Calculated properties

crystal & symmetry & method & result \\
\hline
KBi$_4$S$_6$ & Cmcm & r2SCAN+rVV10 & states at Fermi level with spin-orbit coupling 0.15 per eV per atom \\
Ti$_2$MoMn$_3$ & P4/mmm & r2SCAN meta-GGA & magnetisation 0.11 T; spin polarisation at Fermi level -28 % \\